First-principles data

We ran DFT-PBE on ScAsO4 (I-4, tetragonal) and found that its elastic constant C33 is 30.30 GPa, its elastic constant C44 is 5.04 GPa, its polycrystalline shear wave velocity is 1.914 km s⁻¹ and its Debye temperature from elastic constants is 222.1 K.
When ordered W0.5Mo0.5N (P6_3/mmc, hexagonal) is calculated with DFT-PBEsol, the elastic constant C33 is 812.9 GPa and the elastic constant C44 is 226.4 GPa.